{"compound": "single Si adatom on the Si-terminated (011) surface of C54-TiSi2", "system": "top atoms shifted to the lowest form found in the cut's own cell, with a the shortest axis and c the longest", "method": "PBEsol + transition-state theory with r2SCAN vibrations", "remark": "the same calculation in r2SCAN missed its lab check on pure metals' adatoms; its lowest form is Si vacancy plus 2 × Si adatom; a lower path may exist; this form of the face wouldn't be stable in equilibrium", "log10 of the defect's own diffusion coefficient in cm²/s at 300 °C (along [-100])": -8.8}
{"compound": "Ru2Al3", "space_group": "I4/mmm", "system": "Ru vacancy", "method": "PBEsol + transition-state theory with r2SCAN vibrations", "remark": "the same calculation in r2SCAN missed its lab check on diffusion in compounds; a lower path may exist; uses lower magnetic states in which it wasn't relaxed", "log10 of the defect's own diffusion coefficient in cm²/s at 300 °C (along c)": -56.3}
{"compound": "the Si adatom on Lu-terminated CrB-type LuSi(010)", "system": "ideal cut, lowest-energy termination", "method": "PBEsol + transition-state theory with r2SCAN vibrations", "remark": "the same calculation in r2SCAN missed its lab check on pure metals' adatoms; this ideal face wouldn't be stable in equilibrium", "log10 of the defect's own diffusion coefficient in cm²/s at 300 °C (across [001])": -18.7}